Crystal & Space group & Case & Functional & Remark & Result \\
\hline
MgV2O4 & Cmcm & no spin & BEEF-vdW & - & density of states within about 0.4 eV of the Fermi level 0.655 states/eV per atom \\
La3Rh4Ge4 & Immm & - & DFT (r2SCAN) & - & density of states within about 0.4 eV of the Fermi level 0.519 states/eV per atom \\
Y8Te3 & C2/m & biaxial ε_∥ = +2%, (100) plane & DFT (r2SCAN) & - & density of states within about 0.4 eV of the Fermi level 0.969 states/eV per atom; energy relative to the unstrained cell 7.762 meV/atom; mean in-plane stress, positive in tension 1.948 GPa \\
ordered Ta2Se0.25S0.75 & I4mm & - & rev-vdW-DF2 & - & density of states within about 0.4 eV of the Fermi level 0.552 states/eV per atom \\
FePd2Zn & I4/mmm & spins up-down-up-down & DFT (r2SCAN) & - & density of states within about 0.4 eV of the Fermi level 0.681 states/eV per atom; largest spin moment on one atom 3.303 μB; energy relative to the parallel start 191.9 meV per Fe atom \\
Cr2AuSe4 & Fd-3m & - & hybrid DFT (HSE06) & - & density of states within about 0.4 eV of the Fermi level 0.269 states/eV per atom; spin polarisation near the Fermi level 26.01 %; largest spin moment on one atom 3.150 μB \\
HfSn3S7Te & P3m1 & - & SOGGA & - & density of states within about 0.4 eV of the Fermi level 0.181 states/eV per atom \\
AgTiTe2 & Cm & - & DFT-PBEsol & - & density of states within about 0.4 eV of the Fermi level 0.605 states/eV per atom \\
Ti5Ru6 & Immm & - & WC & - & density of states within about 0.4 eV of the Fermi level 0.716 states/eV per atom \\
Mg4Pd6SnPb & C2/m & - & rev-vdW-DF2 & - & density of states within about 0.4 eV of the Fermi level 0.366 states/eV per atom \\
Y2ScZn6Al6 & Fmmm & -2.4% uniaxial deformation along [001] & DFT-PBEsol & - & density of states within about 0.4 eV of the Fermi level 0.278 states/eV per atom; energy relative to the unstrained cell 5.211 meV/atom; uniaxial stress, positive in tension -4.040 GPa \\
RhSb3Se3S5 & Cm & - & r2SCAN-L & - & density of states within about 0.4 eV of the Fermi level 0.406 states/eV per atom \\
Ga2Al6N4Sb3As & Cm & - & optB88-vdW & - & density of states within about 0.4 eV of the Fermi level 0.216 states/eV per atom \\
ZrV3O6 & R-3 & keeping the ZrNb3O6 lattice & DFT-PBEsol & doubtful: the run may have ended in a false, metastable or unconverged electronic or spin state & density of states within about 0.4 eV of the Fermi level 0.729 states/eV per atom; spin polarisation near the Fermi level 79.90 %; largest spin moment on one atom 1.784 μB \\
ZrNb3Se8 & R-3m & - & MS-PBEl & - & density of states within about 0.4 eV of the Fermi level 0.507 states/eV per atom \\
SbMnSe5 & P21/m & - & rVV10 & - & density of states within about 0.4 eV of the Fermi level 0.424 states/eV per atom; spin polarisation near the Fermi level 0.63 %; largest spin moment on one atom 3.098 μB \\
Ta2Pt2S6TeSe & Cm & - & vdW-DF & - & density of states within about 0.4 eV of the Fermi level 0.363 states/eV per atom \\
CrPd9Au2 & I4/mmm & - & DFT (LDA) & - & density of states within about 0.4 eV of the Fermi level 1.300 states/eV per atom; spin polarisation near the Fermi level 22.44 %; largest spin moment on one atom 2.862 μB \\
Fe2CoNiGe8 & Immm & - & DFT (r2SCAN) & - & density of states within about 0.4 eV of the Fermi level 0.268 states/eV per atom; spin polarisation near the Fermi level 35.61 %; largest spin moment on one atom 1.014 μB \\
Ti4ZrTe10 & P-3m1 & - & r2SCAN+D3(BJ) & - & density of states within about 0.4 eV of the Fermi level 0.450 states/eV per atom \\
HfPdFeGa & I-4m2 & - & hybrid DFT (HSE06) & - & density of states within about 0.4 eV of the Fermi level 0.415 states/eV per atom; largest spin moment on one atom 2.364 μB \\
Pt5Ni & P4/mmm & antiferromagnetic order between adjacent (001) planes & DFT (r2SCAN) & - & density of states within about 0.4 eV of the Fermi level 1.192 states/eV per atom; largest spin moment on one atom 1.065 μB \\
Ga3B2SbN3As3 & P31m & P = 4.5 GPa & DFT-PBEsol & - & density of states within about 0.4 eV of the Fermi level 0.197 states/eV per atom \\
In4Sn4SbP3 & P-43m & - & hybrid DFT (HSE06) & doubtful & density of states within about 0.4 eV of the Fermi level 0.349 states/eV per atom \\
Fe13Ge3 & Pm-3m & biaxial ε_∥ = -0.75%, (001) plane & hybrid DFT (HSE06) & - & density of states within about 0.4 eV of the Fermi level 0.350 states/eV per atom; spin polarisation near the Fermi level -31.43 %; largest spin moment on one atom 3.052 μB \\
PbGe14Si & P3m1 & - & DFT (LDA) & - & density of states within about 0.4 eV of the Fermi level 0.100 states/eV per atom \\
CoNiAgAl3 & I4/mmm & I4/mmm atomic arrangement with 100% mixed pairs & PBEsol+SOC & - & density of states within about 0.4 eV of the Fermi level 0.508 states/eV per atom \\
Mn5FePt2Ni8 & P-1 & biaxial ε_∥ = -2%, (001) plane & DFT (r2SCAN) & - & density of states within about 0.4 eV of the Fermi level 0.540 states/eV per atom; spin polarisation near the Fermi level -37.64 %; largest spin moment on one atom 3.748 μB \\
SiTe2 & Pa-3 & -1.6% uniaxial deformation along [111] & DFT-PBEsol & - & density of states within about 0.4 eV of the Fermi level 0.554 states/eV per atom \\
Co2Pt3Pd2 & C2/m & FM state & vdW-DF-C09 & - & density of states within about 0.4 eV of the Fermi level 1.179 states/eV per atom; spin polarisation near the Fermi level -39.35 %; largest spin moment on one atom 1.940 μB \\
C16H8Br8GaS4Se8 & C2/c & -1% uniaxial deformation along [001] & r2SCAN+D3(BJ)-ATM & - & density of states within about 0.4 eV of the Fermi level 0.070 states/eV per atom \\
Sr2PtAuGa12 & I4/mmm & biaxial ε_∥ = +2%, (100) plane & DFT (LDA) & - & density of states within about 0.4 eV of the Fermi level 0.299 states/eV per atom \\